DFT results

Crystal, Case, Functional, Remark, Result
clean RuAl(110) slab, "B atom (bonded to 4 H and B) of intact adsorbed B2H6, coverage 1.00 per nm²", r2SCAN ΔSCF on r2SCAN+rVV10 geometries, "its lab check passed, but had no case like this; at best metastable, as a reacted form is lower; a charge-transfer final state, so the main line may lie higher", B 1s XPS peak position on a Fermi-referenced binding-energy scale calibrated with one measured line 189.53 eV
fluorinated β-Ga2O3 (010) surface with an F coverage of 11.6 nm⁻², "reaction Ga* + 3 F* + 3 Al(CH3)3(g) → Ga vacancy + Ga(CH3)3(g) + 3 AlF(CH3)2(g) at a top Ga atom (originally bonded to 3 F and 2 O), 1.37 nm² cell", HSE06-D3(BJ)//r2SCAN+rVV10, "r2SCAN+rVV10 missed its lab check on which materials etch; the surface is metastable, as it has a lower form", "overall reaction energy, normalized per atom removed 0.93 eV"
amorphous indium gallium zinc oxide with an atomic ratio of In:Ga:Zn = 2:1:2, "O atom (bonded to 3 In and 1 Ga at 1.94 to 2.49 Å), defect-free, quenched sample 2", HSE06 on r2SCAN geometries, such values missed their lab check; a learned potential made the glass, NQCC C_Q for ¹⁷O 2.88 MHz
formation of [Ru(CH5N)(H2O)5]³⁺ from [Ru(H2O)6]³⁺ and CH5N in water with loss of H2O, "ligand, in any protonation state: methylamine", r2SCAN-D4/SMD//B3LYP-D4 with 12 explicit outer waters, the same calculation in ωB97M-V/SMD missed its lab check; the method's mean absolute error on like measurements is 1.9 log units, log10 of the stability constant at 25 °C 11.3